Calculated properties

[RPBE] MgMn₄N₅ in I4/m, (001) surface (remark: on (001), next to Mn and N): Ea(H₂(g) dissociative adsorption, RPBE) = 0.97 eV, DFT-RPBE transition state energy for dissociative chemisorption of H₂ = 0.97 eV, RPBE energy of H₂ fragments coadsorbed on neighboring sites = 0.24 eV
[RPBE] SrLa₂Y₅NiBi₆S₂ in R3m, (101̄16) surface (remark: on the Ni side of (1 0 −1 16), with the saddle 0.20 eV below the gas): Ea(H₂(g) dissociative adsorption, RPBE) = 0.00 eV
[RPBE] CsCl-type lithium auride in Pm3̄m, (110) surface (remark: on (110), next to Au and Li): Ea(H₂(g) dissociative adsorption, RPBE) = 0.70 eV, DFT-RPBE transition state energy for dissociative chemisorption of H₂ = 0.70 eV
[RPBE] hexagonal lanthana in P3̄m1, (011̄1) surface (remark: on (01−11), next to La and O): Ea(H₂(g) dissociative adsorption, RPBE) = 0.27 eV, DFT-RPBE transition state energy for dissociative chemisorption of H₂ = 0.27 eV, RPBE energy of H₂ fragments coadsorbed on neighboring sites = 0.07 eV
[RPBE] ZrPt₂Sn₃ in P4̄m2, (001) surface (remark: on (001), next to Pt): Ea(H₂(g) dissociative adsorption, RPBE) = 0.31 eV, DFT-RPBE transition state energy for dissociative chemisorption of H₂ = 0.31 eV, RPBE energy of H₂ fragments coadsorbed on neighboring sites = 0.20 eV
[RPBE] CsCl-type ruthenium monosilicide, (110) surface (remark: on (110), nearest to Ru): Ea(H₂(g) dissociative adsorption, RPBE) = 0.17 eV
[RPBE] Ni₁₈ZnGa₁₁Al₆ in Pm, (001) surface (remark: on the Ni6ZnGa5 side of (001), next to Ni): Ea(H₂(g) dissociative adsorption, RPBE) = 0.37 eV, DFT-RPBE transition state energy for dissociative chemisorption of H₂ = 0.37 eV
[RPBE] CoRhGe₂ in Pmn2₁, (101) surface (remark: on the second side of (101), nearest to Co): Ea(H₂(g) dissociative adsorption, RPBE) = 0.12 eV, activation barrier Ea for H₂(ads) dissociation calculated with the RPBE functional = 0.18 eV, DFT-RPBE transition state energy for dissociative chemisorption of H₂ = 0.00 eV, RPBE energy of H₂ fragments coadsorbed on neighboring sites = -0.07 eV
[RPBE] Ta₃W₄C₃ in I4/mmm, (001) surface (remark: on the second side of (001), next to C and Ta): Ea(H₂(g) dissociative adsorption, RPBE) = 0.37 eV, activation barrier Ea for H₂(ads) dissociation calculated with the RPBE functional = 0.46 eV, DFT-RPBE transition state energy for dissociative chemisorption of H₂ = 0.37 eV, RPBE energy of H₂ fragments coadsorbed on neighboring sites = 0.14 eV
[RPBE] Hf6TiN8 in Fm-3m, (100) surface (remark: on the Hf2TiN4 side of (100), next to Hf and N): Ea(H₂(g) dissociative adsorption, RPBE) = 0.41 eV, DFT-RPBE transition state energy for dissociative chemisorption of H₂ = 0.41 eV, RPBE energy of H₂ fragments coadsorbed on neighboring sites = -0.18 eV
[RPBE] Sc4SeS4 in I4/m, (001) surface (remark: on (001), next to Sc and Se): Ea(H₂(g) dissociative adsorption, RPBE) = 1.78 eV, DFT-RPBE transition state energy for dissociative chemisorption of H₂ = 1.78 eV, RPBE energy of H₂ fragments coadsorbed on neighboring sites = 1.73 eV
[RPBE] Cu₄ZnAl in Amm2, (100) surface (remark: on the Cu2Zn side of (100), next to Cu): Ea(H₂(g) dissociative adsorption, RPBE) = 0.94 eV, DFT-RPBE transition state energy for dissociative chemisorption of H₂ = 0.94 eV
[RPBE] C40 titanium disilicide in P6₂22, (101̄1) surface (remark: on (10−11), next to Ti): Ea(H₂(g) dissociative adsorption, RPBE) = 0.35 eV, DFT-RPBE transition state energy for dissociative chemisorption of H₂ = 0.35 eV
[RPBE] Co₇Si₁₈ in R3̄m, (0001) surface (remark: on (0001), nearest to Si): Ea(H₂(g) dissociative adsorption, RPBE) = 0.55 eV, DFT-RPBE transition state energy for dissociative chemisorption of H₂ = 0.55 eV
[RPBE] Ti₉Pt₂C₈ in R3̄m, (0001) surface (remark: on (0001), next to Pt): Ea(H₂(g) dissociative adsorption, RPBE) = 0.67 eV, DFT-RPBE transition state energy for dissociative chemisorption of H₂ = 0.67 eV
[RPBE] L10 PdCd, (101) surface (remark: on (101), next to Pd): Ea(H₂(g) dissociative adsorption, RPBE) = 0.65 eV, DFT-RPBE transition state energy for dissociative chemisorption of H₂ = 0.65 eV